First-principles data

crystal & space group & case & theory & E$_{form}$ [eV/atom] & measured \\
\hline
Fe$_3$Zn$_3$As$_4$ & P$\bar{4}$m2 & - & r²SCAN+rVV10 & -0.05 & - \\
ZrTaV$_2$Se$_6$ & P$\bar{3}$c1 & - & r²SCAN+rVV10 & -1.15 & - \\
Zn$_4$SbSe$_2$Br & I$\bar{4}$2m & - & r2SCAN & -0.60 & - \\
RuWO$_4$N & C2/c & - & r²SCAN+rVV10 & -1.54 & - \\
LiYMo3O8 & P3m1 & - & r²SCAN+rVV10 & -2.57 & - \\
Cs$_2$Ag$_2$HgAs$_2$ & C2/m & NM calculation & r²SCAN+rVV10 & -0.33 & - \\
LaScC$_2$ & Pbam & - & r²SCAN+rVV10 & -0.32 & - \\
Ba$_2$HfReN$_5$ & I4/mmm & - & r2SCAN & -1.17 & - \\
AuSbO$_2$ & C2/c & - & r²SCAN+rVV10 & -0.84 & - \\
BiNbO4 & P-1 & - & r2SCAN & -2.30 & - \\
VSn & P6/mmm & - & r2SCAN & -0.12 & - \\
PtP$_2$ & R$\bar{3}$m & - & r²SCAN+rVV10 & -0.51 & - \\
ScTi$_3$O$_6$ & P$\bar{6}$2m & - & r²SCAN+U & -3.15 & - \\
ScMoO$_3$ & P$\bar{1}$ & - & HSE06 & -2.65 & - \\
CaMg$_3$Nb$_5$ & Pmma & - & r2SCAN & 0.02 & - \\
YAu$_2$InSe$_5$ & P$\bar{1}$ & - & r²SCAN+rVV10 & -0.80 & - \\
Sr$_2$SnC$_3$ & P$\bar{1}$ & - & r²SCAN+rVV10 & -0.40 & - \\
SrRhAl & Pnma & - & r2SCAN & -0.56 & - \\
Cu3SiO5 & Cmmm & - & r2SCAN & -1.44 & - \\
NiS & F-43m & - & r²SCAN+rVV10 & -0.41 & NiS (phase not stated): formation enthalpy -20.2 kcal/mol \\
Ti$_3$Mn$_8$Sn$_5$ & Pm$\bar{3}$m & - & r2SCAN & -0.15 & - \\
PmP$_2$O$_6$Br & C2/m & - & r²SCAN+rVV10 & -2.60 & - \\
TaW$_2$N$_5$ & Pbca & - & r2SCAN & -0.75 & - \\
ThFeCo4 & P-6m2 & - & r2SCAN & -0.05 & - \\